Calculated properties

We ran transition-state theory on r2SCAN+rVV10 on the reaction O-H* + AlH3(NMe3) → O-AlH2(NMe3)* + H2 (first ligand exchange) on SiO2(101) (α-cristobalite, 4.9 single silanols/nm²) (1.63 nm² cell) (remark: this method missed its lab check on barriers) and found that its log10(r/s⁻¹) per free site from the gas at 1 Torr and 100 °C is 3.9, its log10(r/s⁻¹) per free site from the gas at 1 Torr and 200 °C is 3.1, its log10(r/s⁻¹) per free site from the gas at 1 Torr and 300 °C is 2.6, its log10(r/s⁻¹) per free site from the gas at 1 Torr and 400 °C is 2.3, its log10 surface reaction rate constant (s⁻¹, from the adsorbed state, 100 °C) is 6.1 and its log10 surface reaction rate constant (s⁻¹, from the adsorbed state, 200 °C) is 7.4.